Ta16Ru2C9 (C2/m), middle pair
functional: DFT-PBEsol
DOS near EF (about ±0.4 eV): 0.383 states/eV per atom